{"formula": "BiSeBr", "sg": "R3m", "xc": "rev-vdW-DF2", "formation energy [eV/atom]": -0.67}